DFT results

Q: What does r²SCAN give for ordered Ge₀.₁₂₅Si₀.₈₇₅C (space group P3m1) (-1% uniaxial deformation along [0001])?
A: The average electron effective mass is 0.35 m₀.

Task: estimate the r2SCAN+rVV10 result for ordered CdGe₀.₅Si₀.₅N₂ (space group P2₁).
Answer: average electron effective mass 0.23 m₀

Task: estimate the AM05 result for ordered Hf₀.₇₅Zr₀.₂₅O₂ (space group P4̄m2) (biaxially strained by +1.6% in the (100) plane).
Answer: average electron effective mass 0.98 m₀

Task: estimate the WC result for ordered PbZr₀.₅Ti₀.₅O₃ (space group Pmm2) (biaxially strained by +1.6% in the (001) plane) (remark: doubtful).
Answer: average electron effective mass 0.99 m₀

Task: estimate the GGA-PBEsol result for YAlO₃ (yttrium monoaluminate) (space group P3m1).
Answer: average electron effective mass 0.38 m₀

Task: estimate the GGA-PBEsol result for K₂TaSbO₆ (space group P4/mmm) (under uniaxial strain of +3% in the [110] direction, other dimensions fixed) (remark: doubtful: the gap is so narrow that the bands may be inverted).
Answer: average electron effective mass 0.21 m₀

Task: estimate the GGA-PBE result for HfWO₅ (space group Pmn2₁) (under 4 GPa).
Answer: average electron effective mass 0.71 m₀

Q: What does r²SCAN give for InAlO3 (space group R32)?
A: The average electron effective mass is 0.28 m₀.

Task: estimate the GGA-PBE result for α-quartz-type gallium orthoarsenate ((0001) biaxial strain, ε∥ = +2%, ε⊥ = 0).
Answer: average electron effective mass 0.45 m₀

Task: estimate the GGA-PBE result for CdIn₂Se₄ (cadmium indium selenide) (space group Aem2).
Answer: average electron effective mass 0.11 m₀
Measurements on CdIn2Se4 (phase not stated) find an electron mass of 0.15 m_e.

Q: What does LDA give for MoSSe (space group P3m1) (biaxially strained by +1.5% in the (0001) plane)?
A: The average electron effective mass is 0.59 m₀.

Q: What does GGA-PBE give for KAu2Br3 (space group Cmcm)?
A: The average electron effective mass is 0.89 m₀.

Task: estimate the PBE+D3(BJ) result for CuHFCl (space group R3m).
Answer: average electron effective mass 0.37 m₀

Task: estimate the PBE+D3 result for Ca₂PI (space group R3̄m) (+2.4% uniaxial deformation along [112̄0]) (remark: doubtful).
Answer: average electron effective mass 0.46 m₀

Task: estimate the r²SCAN result for Pb₂WTeO₈ (space group I4̄) (with the lattice vectors of Ba₂WTeO₈).
Answer: average electron effective mass 1.30 m₀

Q: What does GGA-PBE give for Al₃PAsSb (space group P3m1)?
A: The average electron effective mass is 0.15 m₀.